Simulation summary

r2SCAN run on Fr3PtO4 (space group I4/mmm) finished: calculated lowest direct bandgap = 0.90 eV, calculated band gap including spin-orbit coupling = 0.77 eV
HSE06 run on NaPaF5 (space group C2/c, monoclinic) finished: calculated lowest direct bandgap = 3.51 eV
GW (G₀W₀@r²SCAN) run on RbGeIO6 (space group P312, trigonal) finished: calculated lowest direct bandgap = 5.80 eV, spectral weight of the quasiparticle peak at the VBM = 0.78, quasiparticle residue at the bottom of the conduction band = 0.83, calculated band gap including spin-orbit coupling = 5.66 eV, calculated direct gap E_g,dir with spin-orbit coupling included = 5.80 eV
HSE06 run on FeGa(BO3)2 (space group R-3) finished: calculated lowest direct bandgap = 3.70 eV
HSE06 run on ordered Sr0.5Ca0.5CdO2 (space group Cmmm, orthorhombic) finished: calculated lowest direct bandgap = 1.54 eV, calculated band gap including spin-orbit coupling = 1.54 eV
HSE06 run on KLiRuBr6 (space group P312, trigonal) finished: calculated lowest direct bandgap = 1.57 eV
HSE06 run on SrMgSi2P4 (space group I-4, tetragonal) finished: calculated lowest direct bandgap = 1.80 eV, calculated band gap including spin-orbit coupling = 1.80 eV
r2SCAN run on CaGeO3 (space group C2/c, monoclinic) finished: calculated lowest direct bandgap = 4.03 eV
HSE06 run on Na2GdYO4 (space group I-4m2, tetragonal) finished: calculated lowest direct bandgap = 5.67 eV
HSE06 run on Rb3Sr2BiO6 (space group C2/m) finished: calculated lowest direct bandgap = 3.01 eV, calculated band gap including spin-orbit coupling = 3.04 eV, calculated direct gap E_g,dir with spin-orbit coupling included = 3.04 eV
HSE06 run on LiTl3Mo2O8 (space group P63mc, hexagonal) finished: calculated lowest direct bandgap = 4.77 eV, calculated band gap including spin-orbit coupling = 4.52 eV, calculated direct gap E_g,dir with spin-orbit coupling included = 4.59 eV
HSE06 run on PbAlIO6 (space group P312) finished: calculated lowest direct bandgap = 3.54 eV, calculated band gap including spin-orbit coupling = 3.25 eV, calculated direct gap E_g,dir with spin-orbit coupling included = 3.44 eV